DFT results

Formula; Space group; Case; Theory; E_vac − EF [eV]
Ti₂Zr₂C₃(001) slab; #12; 10.5 Å film; HSE06 hybrid DFT; 3.38
B20 PtAl; P213; (001) surface, 7.3 Å film; r2SCAN meta-GGA; 4.58
Pd5Ag2; C2/c; (001) surface, 3.6 Å film; r2SCAN meta-GGA; 4.55
Hf4Ru3Ir; -; (100) film, about 11 Å thick ({110} on the underlying cubic axes); r2SCAN meta-GGA; 4.44
MgNbZn2; P4/mmm; (110) surface, 6.2 Å film; r2SCAN meta-GGA; 3.92
ZnCu₂La₃(110) slab; #123; 10.3 Å film; r2SCAN+D4+SOC; 2.79
AuCu3-type Pd₃Y(111) slab; -; 7.0 Å film; DFT-LDA; 4.48
ScLa₄(101) slab; #139; 3.6 Å film; r2SCAN+SOC; 2.92